[MS2] MoNb2HfS2 in P4mm, #99: magnetic moment per atom = 0.00 Bohr magnetons per atom